LaSbO4(11-2) (P21/c), top layer a half layer of O, then O, 2 O, a half layer of O and Sb2O by r2SCAN => surface formation energy 0.87 J/m^2
Ni0.25Zn0.75CO3 (R-3c), random alloy by r²SCAN+U => enthalpy of formation -1.62 eV per atom
perovskite SrHfS3 (Pnma), point defect Cl_S, site 4c at 0.48 0.25 0.59, in the growth that favours it most by r²SCAN with HSE06 band edges => formation energy with the Fermi level at midgap -0.38 eV
2H-CuAlO2 (P63/mmc), neutral point defect v_Cu, Cu-rich by r2SCAN => formation energy E_f 1.13 eV
PdSn4Se3 (Pm) by r²SCAN+rVV10 => calculated E_g (monolayer) 0.00 eV
beta-SrCN2, point defect La_Sr, in the growth that favours it most by r²SCAN with HSE06 band edges (remark: further charges may be stable) => charge-state +1 formation energy (E_F at the VB maximum) -2.67 eV, charge-state -1 formation energy (E_F at the VB maximum) 5.21 eV
Bi2TiO5(110) (Cmc21), top layer Bi, then O, from the bulk band edges by HSE06 => ionization potential 6.26 eV
hexagonal SrNiO3 (P63/mmc), (10-12) surface, ending in 2 O over SrO, from the bulk band edges by r²SCAN+U => ionization potential 6.54 eV
olivine-type Mg2SnSe4(010), top layer a half layer of MgSe2, then MgSnSe2, from the bulk band edges by HSE06 => ionization potential 6.12 eV
ε-Cu3Sb(001), top layer Sb, then Cu by r2SCAN => E_vac − E_F 4.56 eV
Cr0.367Zn0.633Te (F-43m), random alloy by r²SCAN+rVV10 => average magnitude of the local Cr spin moment (atomic spheres) 3.66 μ_B, average magnitude of the local Te spin moment (atomic spheres) 0.07 μ_B
clathrate-I Si(100), top layer 2 Si, then 4 Si, from the bulk band edges by r2SCAN => ionization potential 5.48 eV; vs observed: Si (diamond, Fd-3m): ionisation energy 5.3 eV (single crystal, (100) face, clean 2x1 reconstructed surface)